Computed values

r²SCAN gives ZnPtSr2 (P21/m, no. 11) a single-crystal elastic constant C44 of 18.1 GPa, a single-crystal elastic constant C55 of 18.2 GPa, a single-crystal elastic constant C66 of 20.7 GPa, a single-crystal elastic constant C15 of 6.5 GPa, a single-crystal elastic constant C25 of 0.5 GPa and a single-crystal elastic constant C35 of -4.0 GPa.
r²SCAN gives BeGdTlF6 (P21/m, no. 11) a hole effective density of states (Nv) at 300 K of 3.5e+20 per cm³, a ΔE to next VB (same spin) of 0.00 eV and an absolute VBM↑–VBM↓ separation of 0.05 eV.
HSE06 predicts that V2Te2O7F2 (P-1, no. 2) has a largest unsigned sphere-projected magnetic moment among vanadium sites of 0.72 μ_B and a largest unsigned sphere-projected magnetic moment among oxygen sites of 0.10 μ_B.
r2SCAN+U+rVV10 gives Cr2CaF12 (P-1, no. 2) a first-order pressure coefficient of the electronic gap of -20.7 meV/GPa, a theoretical bandgap volume deformation potential αV of 0.38 eV, a theoretical volume deformation potential of the minimum direct band gap of 0.59 eV, a relative change in magnetic moment per unit volumetric strain, (dM/M)/(dV/V) of 0.02 and an inverse volume compressibility of 18.2 GPa.
r²SCAN gives In2NiY (Cmcm, no. 63) a ΔHf of -0.54 eV atom⁻¹.
r2SCAN+rVV10 gives TiCuTlTe3 (P21/m, no. 11) a theoretical minimum direct band gap of 0.18 eV and a theoretical Eg (with SOC) of 0.06 eV.
r2SCAN+rVV10 shifted to the HSE06 gap gives SnMg2CaCl8 (P2/m, no. 10) a direct absorption onset at α = 1 μm⁻¹ of 4.45 eV, a theoretical offset of the absorption onset above the band gap of 0.13 eV, a direct absorption onset at α = 10 μm⁻¹ of 4.52 eV, a direct absorption coefficient at 589 nm of 0.00 per μm and a photovoltaic efficiency limit of a 0.5 μm film from direct optical transitions of 0.0 %.
r2SCAN + SOC gives Li3VO4·8H2O (Pc, no. 7) a VB spin splitting of 0.00 meV and a CB spin splitting of 0.00 meV.
r²SCAN gives PtIr2Rh (Pmm2, no. 25) a volume per atom of 14.3 Å³ per atom.
r²SCAN predicts that Pd3SrBaP3 (Immm, no. 71) has an unscreened free-carrier plasma energy ħω_p of 3.10 eV, a lowest unscreened intraband plasma energy over electric-field directions of 1.85 eV, an energy of the lowest-lying plasmon of 13.03 eV, a solar absorptance of an opaque sample of 57 %, a luminous transmittance of a 10 nm thick film of 44 % and a width of the hyperbolic frequency range of 0.00 eV.
r²SCAN predicts that Ga4Pt4Sr3 (I-43m, no. 217) has a density of states at the Fermi level of 0.31 per eV per atom.
r²SCAN predicts that MgRh2Cu (P4/mmm) has an electron occupation of the 4d subshell per rhodium atom of 8.6, a Rh 4d-band center vs. EF (occupied states) of -2.15 eV, an electron occupation of the 3d subshell per copper atom of 9.6 and a Cu 3d-band center vs. EF (occupied states) of -2.72 eV.
r2SCAN+rVV10 predicts that Pt2SbS6 (C2/m, no. 12) has an unscreened free-carrier plasma energy ħω_p of 1.26 eV, a lowest unscreened intraband plasma energy over electric-field directions of 0.67 eV, an energy of the lowest-lying plasmon of 20.71 eV, a solar absorptance of an opaque sample of 63 %, a luminous transmittance of a 10 nm thick film of 37 % and a width of the hyperbolic frequency range of 0.00 eV.
r2SCAN+rVV10 gives NiK4As2 (R-3m, no. 166) an incompressibility of 18 GPa.
r²SCAN predicts that Pt4Ni3Ti2 (C2/m, no. 12) has a 3d-projected local density of states at the Fermi level per eV per titanium atom of 0.80, a 3d-projected local density of states at the Fermi level per eV per nickel atom of 0.87 and a 5d-projected local density of states at the Fermi level per eV per platinum atom of 0.38.
r²SCAN predicts that RhMn2Ta3 (P4/mmm, no. 123) has an electron occupation of the 5d subshell per tantalum atom of 3.9, a Ta 5d-band center vs. EF (occupied states) of -3.13 eV, an electron occupation of the 3d subshell per manganese atom of 6.0, a Mn 3d-band center vs. EF (occupied states) of -2.21 eV, an electron occupation of the 4d subshell per rhodium atom of 8.2 and a Rh 4d-band center vs. EF (occupied states) of -3.58 eV.
r²SCAN gives CaIr2Zn2B (P4/mmm) a G of 80.2 GPa, a tensile modulus of 203 GPa, a ν of 0.26, a volumetric mass density of 9.86 g cm⁻³, an inverse volume compressibility of 137 GPa and a universal anisotropy index A^U of 1.1.
r2SCAN+U predicts that CrRbP2O7 (P21/c, no. 14) has an asymptotic Curie temperature of -5.1 K.
r2SCAN+rVV10 shifted to the HSE06 gap predicts that Sr(H2PO2)2 (strontium phosphinate) (C2/c, no. 15) has a direct absorption onset at α = 1 μm⁻¹ of 7.14 eV, a theoretical offset of the absorption onset above the band gap of 0.12 eV, a direct absorption onset at α = 10 μm⁻¹ of 7.55 eV, a direct absorption coefficient at 589 nm of 0.00 per μm and a photovoltaic efficiency limit of a 0.5 μm film from direct optical transitions of 0.0 %.
r²SCAN gives FeAgGa (P4/nmm) an incompressibility of 118 GPa.
r2SCAN+U gives CdNiF6 (R-3) an energy offset between the first and second valence bands of 0.00 eV.
r²SCAN predicts that LaMg2GaGe (I4mm) has an Im ε_inter at ħω = 0.5 eV of 66, an Im ε_inter at ħω = 0.75 eV of 34, an Im ε_inter at ħω = 1 eV of 21, an Im ε_inter at ħω = 1.25 eV of 22, an Im ε_inter at ħω = 1.5 eV of 19 and an Im ε_inter at ħω = 2 eV of 19.
r²SCAN predicts that Sc2Rh4Ir2C (I4/mmm) has an ωp of 5.04 eV, a Fermi velocity vF (rms) of 5.34 ×10⁵ m/s, an interconnect figure of merit ρλ of 10.6 ×10⁻¹⁶ Ω m², a min. plasma freq. of 4.96 eV, a largest principal plasma frequency of 5.19 eV and a ρλ product along the best axis of 10.2 ×10⁻¹⁶ Ω m².
r2SCAN+rVV10 predicts that SnTeSe (Pnma, no. 62) has an electric field gradient (EFG) Vzz at tin nuclei of 7.57 ×10²¹ V/m², an EFG asymmetry (Sn) of 0.79, an electric field gradient (EFG) Vzz at tellurium nuclei of -63.8 ×10²¹ V/m², an EFG asymmetry (Te) of 0.07, an electric field gradient (EFG) Vzz at selenium nuclei of -6.60 ×10²¹ V/m² and an EFG asymmetry (Se) of 0.56.